Simulation summary

VSi2 [P6222], interstitial Br, Br takes a site of Si and pushes that atom out, under 1 bar of Br2, if no compound forms by RPBE on rescaled r2SCAN geometries (remark: not checked against measurements; the lowest interstitial has a host atom off its site, which may take a high barrier to reach; in the undisturbed crystal it would dissolve less, bind to vacancies much more strongly and perhaps move faster) → log₁₀ solubility of Br (Br/host atomic ratio) at 100 °C -111.9, log₁₀ solubility of Br (Br/host atomic ratio) at 400 °C -64.1, log₁₀ solubility of Br (Br/host atomic ratio) at 800 °C -41.9
tungsten carbide [P-6m2, hexagonal], Br_i center, Br takes a site of C and pushes that atom out, under 1 bar each of HBr and H2, if no compound forms by r²SCAN (remark: not checked against measurements; the small cell strains the interstitial, raising its energy) → log₁₀ solubility of Br (Br/host atomic ratio) at 100 °C -159.6, log₁₀ solubility of Br (Br/host atomic ratio) at 400 °C -90.8, log₁₀ solubility of Br (Br/host atomic ratio) at 800 °C -58.8
platinum dialuminide [Fm-3m, cubic], Br_i center, Br takes a site of Pt and pushes that atom out, under 1 bar of Br2, if no compound forms by RPBE on rescaled r2SCAN geometries (remark: not checked against measurements; the lowest interstitial has a host atom off its site, which may take a high barrier to reach; in the undisturbed crystal it would dissolve less, bind to vacancies much more strongly and perhaps move faster) → log₁₀ solubility of Br (Br/host atomic ratio) at 100 °C -23.9, log₁₀ solubility of Br (Br/host atomic ratio) at 400 °C -14.9, log₁₀ solubility of Br (Br/host atomic ratio) at 800 °C -10.7
RhSi [Pnma], interstitial Br, Br takes a site of Si and pushes that atom out, under 1 bar of Br2, if no compound forms by r2SCAN+rVV10 on rescaled r2SCAN geometries (remark: not checked against measurements; the lowest interstitial has a host atom off its site, which may take a high barrier to reach; the small cell strains the interstitial, raising its energy) → log₁₀ solubility of Br (Br/host atomic ratio) at 100 °C -79.1, log₁₀ solubility of Br (Br/host atomic ratio) at 400 °C -45.9, log₁₀ solubility of Br (Br/host atomic ratio) at 800 °C -30.4